First-principles data

r²SCAN ΔSCF run on wurtzite GaN, Cd on the Ga site paired with a Li interstitial, charge 0, atom: Li with 3 N at 1.95 to 1.97 Å, 5 Ga at 2.35 to 2.39 Å and 1 Cd at 2.40 Å, part of the defect (remark: such values missed their lab check, which had only other elements) finished: Li 1s BE shift referenced to the lithium-on-gallium defect with charge -2 = 3.42 eV, initial-state component of the Li 1s XPS chemical shift, referenced to lithium substituting for gallium in the -2 charge state = 3.86 eV, final-state relaxation contribution to the Li 1s BE shift (reference: Li on the Ga sublattice at charge -2) = -0.44 eV
PBEsol ΔSCF on r²SCAN geometries run on diamond-cubic Ge, Ga at a substitutional site paired with a Li interstitial, at the measured lattice, charge 0, atom: Li with 1 Ga at 2.49 Å and 9 Ge at 2.56 to 2.89 Å, part of the defect (remark: such values missed their lab check, which had only other elements; one k-point can split like atoms by about 0.3 eV) finished: Li 1s core-level binding energy shift relative to interstitial Li in charge state +1 = -0.34 eV
HSE06 ΔSCF on r²SCAN geometries run on β-Ga2O3 (C2/m, #12), Ca on the Ga site paired with Li on the Ga site, charge -1, on the Ga site with 4 O at 1.84 to 1.87 Å and the Ga site with 6 O at 1.94 to 2.07 Å, atom: Li with 4 O at 1.79 to 1.92 Å, part of the defect (remark: such values missed their lab check, which had only other elements) finished: Li 1s BE shift referenced to the lithium-on-gallium defect with charge -2 = 0.42 eV